DFT results

[r2SCAN+U] SrMn(CO3)2 (R-3): magnetic moment per atom = 0.0 μB/atom
[r²SCAN] Rb3Ti4F16 (P-4m2) (remark: the magnetic order is undecided): magnetic moment per atom = 0.1 μB/atom
[r²SCAN] Mo3Si4N9 (P-6m2, No. 187): magnetic moment per atom = 0.0 μB/atom
[r²SCAN] SrAuGe (I4_1md, No. 109): magnetic moment per atom = 0.0 μB/atom
[r2SCAN+U] Ni3SiO5 (R-3): magnetic moment per atom = 0.0 μB/atom
[r²SCAN] Cs2KLi2I5 (Pnma, No. 62): magnetic moment per atom = 0.0 μB/atom
[r²SCAN] Zr4NiSi4 (C2/m, No. 12): magnetic moment per atom = 0.0 μB/atom
[r2SCAN+rVV10] Ga4Al2Te3S3 (Cmc2_1, No. 36): magnetic moment per atom = 0.0 μB/atom
[r2SCAN+U+rVV10] Mn2Fe2O5 (P3m1): magnetic moment per atom = 0.0 μB/atom
[r2SCAN+rVV10] YSn2TaN4 (P1, No. 1): magnetic moment per atom = 0.0 μB/atom
[r2SCAN+rVV10] ScSbN (Pmma): magnetic moment per atom = 0.0 μB/atom
[r²SCAN] Zr3CoZn (Cmcm, No. 63): magnetic moment per atom = 0.0 μB/atom